[DFT-HSE06] BaSr2(PO4)2 (R-3m): net magnetic moment = 0.0 μB per atom
[r2SCAN+rVV10] tetragonal LiBa2In7 (P-4m2, tetragonal): net magnetic moment = 0.0 μB per atom
[DFT-r2SCAN] monoclinic Gd2ICl5 (Pm, monoclinic) (remark: the magnetic order is undecided): net magnetic moment = 1.8 μB per atom
[DFT-r2SCAN] orthorhombic Sr2Au3Bi (Pmmn, orthorhombic): net magnetic moment = 0.0 μB per atom
[DFT-r2SCAN] Hf2TiN (Cmmm): net magnetic moment = 0.0 μB per atom
[DFT-HSE06] orthorhombic Ca5Bi3O (Fmmm, orthorhombic) (remark: the magnetic order is undecided): net magnetic moment = 0.0 μB per atom
[DFT-r2SCAN] orthorhombic lead pyroantimonate (Ima2, orthorhombic): net magnetic moment = 0.0 μB per atom
[r2SCAN+rVV10] orthorhombic GeBrF (Pnma, orthorhombic): net magnetic moment = 0.0 μB per atom
[DFT-r2SCAN] Ti3V2Si3 (P63/mcm): net magnetic moment = 0.0 μB per atom
[DFT-HSE06] tetragonal Ba2MgGe2O7 (P-421m, tetragonal): net magnetic moment = 0.0 μB per atom
[DFT-PBEsol] tetragonal Pr2Pt2In (P4/mbm, tetragonal) (remark: 4f moments left out): net magnetic moment = 0.0 μB per atom
[r2SCAN+U] Ag2GaCrO4 (P2/m): net magnetic moment = 0.0 μB per atom
[HSEsol] tetragonal In2GeSe (I-42d, tetragonal): net magnetic moment = 0.0 μB per atom
[DFT-r2SCAN] CaMgGe2O6 (C2/c): net magnetic moment = 0.0 μB per atom
[DFT-HSE06] rhombohedral tellurium(VI) oxide (TeO3) (R-3c, rhombohedral): net magnetic moment = 0.0 μB per atom
[r2SCAN+U] Rb17Fe5O16 (Cm) (remark: the magnetic order is undecided): net magnetic moment = 0.1 μB per atom
[DFT-HSE06] Nd2(SO4)3 (C2/c) (remark: 4f moments left out): net magnetic moment = 0.0 μB per atom
[DFT-r2SCAN] orthorhombic ZrCoBe (Cmcm, orthorhombic): net magnetic moment = 0.0 μB per atom
[r2SCANh] ZnBeO2 (Pna21): net magnetic moment = 0.0 μB per atom
[r2SCAN+rVV10] Be2Ge2As3P (C2): net magnetic moment = 0.0 μB per atom
[DFT-r2SCAN] cubic yttrium dialuminide (YAl2) (Fd-3m, cubic): net magnetic moment = 0.0 μB per atom
[DFT-r2SCAN] orthorhombic niobium disilicide (NbSi2) (Cmcm, orthorhombic): net magnetic moment = 0.0 μB per atom
[DFT-HSE06] orthorhombic Sr2La2O5 (Cmce, orthorhombic): net magnetic moment = 0.0 μB per atom
[DFT-r2SCAN] rhombohedral Sc5OsZn4 (R-3m, rhombohedral): net magnetic moment = 0.0 μB per atom
[DFT-r2SCAN] monoclinic MgZn7Se8 (C2, monoclinic): net magnetic moment = 0.0 μB per atom
[PBE0] HfZr3O8 (I-42m): net magnetic moment = 0.0 μB per atom
[DFT-r2SCAN] rhombohedral sodium yttrium sulfide (NaYS2) (R-3m, rhombohedral): net magnetic moment = 0.0 μB per atom
[DFT-r2SCAN] triclinic Sr6Nb2O11 (P1, triclinic): net magnetic moment = 0.0 μB per atom
[DFT-r2SCAN] MnPt6Cu (Fm-3m): net magnetic moment = 0.0 μB per atom
[r2SCAN+rVV10] monoclinic In5Te6 (C2/m, monoclinic): net magnetic moment = 0.0 μB per atom
[r2SCAN+rVV10] orthorhombic La5P4Te (Immm, orthorhombic): net magnetic moment = 0.0 μB per atom
[r2SCAN+rVV10] RbSH (P21/m): net magnetic moment = 0.0 μB per atom